Simulation summary

| compound | case | method | remark | electric quadrupole coupling constant C_Q of the O-17 nucleus [MHz] |
|---|---|---|---|---|
| amorphous InGaZnO₄ cooled from the melt at 270 K/ps | O atom (bonded to 3 Ga at 1.85 to 2.02 Å), pristine structure from quench run 4 | HSE06 on r²SCAN geometries | such values missed their lab check; a learned potential made the glass | 4.70 |